Simulation summary

Crystal & System & Theory & Remark & Result \\
\hline
amorphous mixed oxide of indium, gallium and zinc in the atomic proportions 2:1:2 & O atom (neighbours Ga at 1.91 Å (which has 4 O), In at 2.20 Å (5 O), In at 2.30 Å (6 O), In at 2.50 Å (6 O); 2.46 Å from the defect) at an O vacancy holding one H (charge +1; as H on metal; the missing O was bonded to 2 In and 1 Ga; nearest metals In at 2.0 Å, Ga at 2.0 Å, In at 2.1 Å, Ga at 3.2 Å and Zn at 3.6 Å) & r²SCAN & such values missed their lab check; a learned potential made the glass; includes a lasting rearrangement of the glass & ¹⁷O quadrupole coupling constant (C_Q) -2.41 MHz; η (EFG) 0.34 \\
amorphous In-Ga oxide (In:Ga = 1:1) & O atom (bonded to 1 In and 2 Ga at 1.87 to 2.12 Å), defect-free, quenched sample 7 & HSE06 on r2SCAN geometries & such values missed their lab check; a learned potential made the glass & ¹⁷O quadrupole coupling constant (C_Q) 4.17 MHz \\
Ga-Zn-O in the amorphous phase (Ga:Zn at. ratio 1:1) & O atom (bonded to 2 Ga and 1 Zn; to 2 Ga and 2 Zn without the defect; 3.78 Å from the defect) at an O vacancy (charge +2; the missing O was bonded to 2 Ga and 1 Zn; nearest metals Ga at 1.6 Å, Ga at 2.0 Å, Zn at 2.0 Å, Zn at 3.0 Å and Zn at 3.4 Å) & HSE06 on r2SCAN geometries & such values missed their lab check; a learned potential made the glass; includes a lasting rearrangement of the glass & ¹⁷O quadrupole coupling constant (C_Q) 4.89 MHz \\
amorphous-phase In$_{2}$O$_{3}$ & O atom (bonded to 4 In; 2.81 Å from the defect) at an O vacancy (charge +2; the missing O was bonded to 3 In; nearest metals In at 2.1 Å, In at 2.2 Å, In at 2.5 Å, In at 3.4 Å and In at 3.8 Å) & HSE06 on r2SCAN geometries & such values missed their lab check; a learned potential made the glass & ¹⁷O quadrupole coupling constant (C_Q) 2.52 MHz \\
amorphous Ga2O3 & O atom (bonded to 3 Ga; 3.93 Å from the defect) at an O vacancy (charge 0; the missing O was bonded to 3 Ga; nearest metals Ga at 1.4 Å, Ga at 1.6 Å, Ga at 2.3 Å, Ga at 3.1 Å and Ga at 3.6 Å) & r²SCAN & such values missed their lab check; a learned potential made the glass & ¹⁷O quadrupole coupling constant (C_Q) 5.45 MHz; η (EFG) 0.70 \\
In-Ga-O in the amorphous phase (In:Ga at. ratio 1:5) & O atom (bonded to 1 In and 2 Ga; 3.12 Å from the defect) at interstitial H (charge +1; as a hydroxyl; nearest metals Ga at 2.3 Å, Ga at 2.5 Å, In at 2.5 Å, Ga at 2.6 Å and Ga at 3.0 Å) & r²SCAN & such values missed their lab check; a learned potential made the glass & ¹⁷O quadrupole coupling constant (C_Q) -5.08 MHz; η (EFG) 0.67 \\
amorphous mixed oxide of indium, gallium and zinc in the atomic proportions 5:1:3 & O atom (bonded to 4 In at 2.15 to 2.26 Å), defect-free, quenched sample 6 & r²SCAN & such values missed their lab check; a learned potential made the glass & ¹⁷O quadrupole coupling constant (C_Q) -1.55 MHz; η (EFG) 0.20 \\
amorphous mixed oxide of indium, gallium and zinc in the atomic proportions 2:1:3 & O atom (bonded to 4 Zn; 3.06 Å from the defect) at an O vacancy (charge 0; the missing O was bonded to 2 In and 2 Zn; nearest metals Zn at 1.4 Å, In at 1.8 Å, Zn at 1.9 Å, In at 2.5 Å and In at 3.5 Å) & r²SCAN & such values missed their lab check; a learned potential made the glass & ¹⁷O quadrupole coupling constant (C_Q) 3.02 MHz; η (EFG) 0.64 \\
underdense amorphous InGaZnO$_{4}$ of density 5.24 g/cm³ & O atom (bonded to 2 Ga and 1 Zn; 2.99 Å from the defect) at an O vacancy holding two H (charge 0; as two H on metals; the missing O was bonded to 1 In, 1 Ga and 1 Zn; nearest metals Ga at 1.7 Å, Zn at 2.0 Å, In at 2.6 Å, Zn at 3.0 Å and In at 3.6 Å) & LAK on r2SCAN geometries & such values missed their lab check; a learned potential made the glass; includes a lasting rearrangement of the glass & ¹⁷O quadrupole coupling constant (C_Q) 4.54 MHz \\
In-Ga-O in the amorphous phase (In:Ga at. ratio 1:2) & O atom (bonded to 2 In and 1 Ga at 1.85 to 2.05 Å), defect-free, quenched sample 3 & r²SCAN & such values missed their lab check; a learned potential made the glass & ¹⁷O quadrupole coupling constant (C_Q) 2.57 MHz; η (EFG) 0.33 \\
amorphous mixed oxide of indium, gallium and zinc in the atomic proportions 5:1:6 & O atom (bonded to 1 In and 3 Zn; 3.24 Å from the defect) at an O vacancy holding two H (charge 0; as two H on metals; the missing O was bonded to 1 In and 2 Zn; nearest metals Zn at 1.9 Å, In at 2.1 Å, Zn at 2.1 Å, Zn at 2.8 Å and Zn at 3.0 Å) & HSE06 on r2SCAN geometries & such values missed their lab check; a learned potential made the glass; includes a lasting rearrangement of the glass; the sign means little, as η is near 1 & ¹⁷O quadrupole coupling constant (C_Q) -1.51 MHz \\
amorphous mixed oxide of indium, gallium and zinc in the atomic proportions 1:1:2 & O atom (bonded to 1 Ga and 3 Zn at 1.88 to 2.13 Å), defect-free, quenched sample 8 & r²SCAN & such values missed their lab check; a learned potential made the glass & ¹⁷O quadrupole coupling constant (C_Q) -2.06 MHz; η (EFG) 0.43 \\
amorphous In-Zn oxide (In:Zn = 5:1) & O atom (bonded to 3 In and 1 Zn; 2.53 Å from the defect) at interstitial H (charge -1; as H on metal; nearest metals In at 1.9 Å, In at 2.0 Å, Zn at 2.7 Å, In at 2.9 Å and In at 3.5 Å) & r²SCAN & such values missed their lab check; a learned potential made the glass; usually not the lowest form at this charge; includes a lasting rearrangement of the glass & ¹⁷O quadrupole coupling constant (C_Q) -2.07 MHz; η (EFG) 0.67 \\
Ga-Zn-O in the amorphous phase (Ga:Zn at. ratio 2:1) & O atom (neighbours Ga at 1.81 Å (which has 4 O), Ga at 1.81 Å (4 O); 2.63 Å from the defect) at an O vacancy with one H 3.4 Å away (charge +1; as H on metal; the missing O was bonded to 2 Ga and 1 Zn; the metals nearest to the vacant site are Ga at 1.7 Å, Ga at 2.0 Å, Zn at 2.1 Å, Ga at 3.3 Å and Zn at 3.4 Å) & LAK on r2SCAN geometries & such values missed their lab check; a learned potential made the glass; the sign means little, as η is near 1 & ¹⁷O quadrupole coupling constant (C_Q) -4.67 MHz; η (EFG) 0.94 \\
In-Ga-O in the amorphous phase (In:Ga at. ratio 3:1) & O atom (bonded to 3 In and 1 Ga; 3.00 Å from the defect) at an O vacancy with one H 3.6 Å away (charge -1; as H on metal; the missing O was bonded to 3 In and 1 Ga; the metals nearest to the vacant site are Ga at 1.3 Å, In at 1.7 Å, In at 2.6 Å, In at 2.6 Å and In at 3.7 Å) & HSE06 on r2SCAN geometries & such values missed their lab check; a learned potential made the glass; metals trap two of the electrons, and in HSE06 such forms are almost never as stable as charge +1 & ¹⁷O quadrupole coupling constant (C_Q) 2.99 MHz \\
amorphous mixed oxide of indium, gallium and zinc in the atomic proportions 3:2:1 & O atom (bonded to 2 In and 2 Ga at 1.94 to 2.46 Å), defect-free, quenched sample 3 & r²SCAN & such values missed their lab check; a learned potential made the glass & ¹⁷O quadrupole coupling constant (C_Q) 4.92 MHz; η (EFG) 0.38 \\
amorphous Ga-Zn oxide (Ga:Zn = 1:5) & O atom (bonded to 1 Ga and 2 Zn; 3.20 Å from the defect) at an O vacancy with one H 2.1 Å away (charge -1; as H on metal; the missing O was bonded to 1 Ga and 2 Zn; the metals nearest to the vacant site are Ga at 1.4 Å, Zn at 1.7 Å, Zn at 1.7 Å, Zn at 2.9 Å and Ga at 3.2 Å) & r²SCAN & such values missed their lab check; a learned potential made the glass; metals trap two of the electrons, and in HSE06 such forms are almost never as stable as charge +1 & ¹⁷O quadrupole coupling constant (C_Q) 5.17 MHz; η (EFG) 0.48 \\
amorphous mixed oxide of indium, gallium and zinc in the atomic proportions 2:3:1 & O atom (bonded to 3 Ga; 3.01 Å from the defect) at an O vacancy holding one H (charge +1; as H on metal; the missing O was bonded to 2 In and 2 Ga; nearest metals Ga at 1.9 Å, Ga at 2.2 Å, In at 2.4 Å, In at 2.4 Å and Zn at 3.5 Å) & LAK on r2SCAN geometries & such values missed their lab check; a learned potential made the glass & ¹⁷O quadrupole coupling constant (C_Q) 4.95 MHz \\
amorphous In-Ga-Zn oxide (In:Ga:Zn = 2:1:1) & O atom (bonded to 1 Ga and 3 Zn; 3.04 Å from the defect) at an O vacancy (charge +2; the missing O was bonded to 1 In, 2 Ga and 1 Zn; nearest metals Ga at 2.1 Å, Ga at 2.3 Å, In at 2.7 Å, Ga at 3.0 Å and Zn at 3.0 Å) & r²SCAN & such values missed their lab check; a learned potential made the glass; includes a lasting rearrangement of the glass & ¹⁷O quadrupole coupling constant (C_Q) 3.16 MHz; η (EFG) 0.69 \\
In-Zn-O in the amorphous phase (In:Zn at. ratio 2:1) & O atom (bonded to 3 In; 3.15 Å from the defect) at an O vacancy holding one H (charge -1; as H on metal; the missing O was bonded to 3 In; nearest metals In at 1.7 Å, In at 1.9 Å, In at 2.2 Å, In at 3.3 Å and In at 3.7 Å) & LAK on r2SCAN geometries & such values missed their lab check; a learned potential made the glass; it may ionize in a larger cell; metals trap two of the electrons, and in HSE06 such forms are almost never as stable as charge +1 & ¹⁷O quadrupole coupling constant (C_Q) 4.01 MHz \\
amorphous mixed oxide of indium, gallium and zinc in the atomic proportions 1:3:6 & O atom (bonded to 2 Ga and 2 Zn; 2.59 Å from the defect) at an O vacancy with one H 4.0 Å away (charge -1; as H on metal; the missing O was bonded to 2 Ga and 2 Zn; the metals nearest to the vacant site are Ga at 1.3 Å, Zn at 1.8 Å, Zn at 2.0 Å, Zn at 3.1 Å and Ga at 3.6 Å) & r²SCAN & such values missed their lab check; a learned potential made the glass; metals trap two of the electrons, and in HSE06 such forms are almost never as stable as charge +1; includes a lasting rearrangement of the glass & ¹⁷O quadrupole coupling constant (C_Q) 4.16 MHz; η (EFG) 0.47 \\
amorphous In-Ga-Zn oxide (In:Ga:Zn = 4:1:1) & O atom (bonded to 3 In and 1 Ga; 3.65 Å from the defect) at interstitial H (charge -1; as a hydroxyl; nearest metals Zn at 2.4 Å, In at 2.5 Å, Zn at 2.7 Å, In at 2.8 Å and In at 3.0 Å) & LAK on r2SCAN geometries & such values missed their lab check; a learned potential made the glass; it may ionize in a larger cell; metals trap two of the electrons, and in HSE06 such forms are almost never as stable as charge +1 & ¹⁷O quadrupole coupling constant (C_Q) -2.84 MHz \\
In-Zn-O in the amorphous phase (In:Zn at. ratio 1:2) & O atom (neighbours Zn at 1.92 Å (which has 4 O), Zn at 1.97 Å (4 O), Zn at 1.99 Å (4 O), In at 2.22 Å (6 O); 3.55 Å from the defect) at an O vacancy (charge 0; the missing O was bonded to 4 Zn; nearest metals Zn at 1.6 Å, Zn at 1.7 Å, Zn at 1.8 Å, Zn at 2.4 Å and Zn at 3.4 Å) & HSE06 on r2SCAN geometries & such values missed their lab check; a learned potential made the glass; the sign means little, as η is near 1 & ¹⁷O quadrupole coupling constant (C_Q) -1.44 MHz; η (EFG) 0.99 \\
In-Zn-O in the amorphous phase (In:Zn at. ratio 1:1) & O atom (neighbours Zn at 1.96 Å (which has 3 O), Zn at 1.98 Å (4 O), Zn at 2.17 Å (4 O), In at 2.18 Å (6 O); 2.78 Å from the defect) at interstitial H (charge -1; as H on metal; nearest metals Zn at 1.7 Å, In at 1.9 Å, Zn at 2.9 Å, Zn at 3.3 Å and Zn at 3.4 Å) & HSE06 on r2SCAN geometries & such values missed their lab check; a learned potential made the glass; usually not the lowest form at this charge; includes a lasting rearrangement of the glass & ¹⁷O quadrupole coupling constant (C_Q) -2.58 MHz; η (EFG) 0.25 \\